Formula & Case & Functional & Result \\
\hline
the first intermediate in the aqueous cleavage of the Hf-N bond of HfF3-NHHf(OH)3 (a cluster model of the oxidised surface of a nitride of Hf) by HF2⁻ & 3 further explicit waters, etchant at 1 mol/L, a path on which the metal first binds the new group; at this point: with the bond whole and a new group other than water on the metal & B3LYP-D4/C-PCM & Hf-N bond distance (bond to the leaving group) 2.325 angstrom; Hf–O distance to the incoming group 2.093 angstrom; entering group–reaction centre–leaving group bond angle 91 deg \\
gas-phase protolysis Hf(N(CH3)2)3Cp + N2H4 → Hf(N(CH3)2)2(NH2NH)Cp + HN(CH3)2 & - & ωB97X-D3(BJ) & R_Hf–N (reacting bond in reactant 1) 2.05 angstrom; Mayer bond order (MBO) of the reactive Hf–N bond in the first reactant 1.04; Hf Hirshfeld charge (first reactant) 0.63 e; H–N interatomic distance for the bond undergoing reaction in the second reactant 1.02 angstrom; BO_Mayer(H–N) of the reacting bond in reactant 2 0.99 \\